Computed values

We ran DD-PBE0 on HSE06 geometries on C_{Si}–N_{Si} in diamond cubic Si (charge 0, spin 1/2, about C3v symmetry, nucleus: Si with 4 Si at 2.35 to 2.36 Å, 6.14 Å from the atom with the most spin, mean of 3 alike) (remark: sensitive to the k-mesh) and found that its spin density integrated over the atom's Voronoi cell is 0.009 electrons.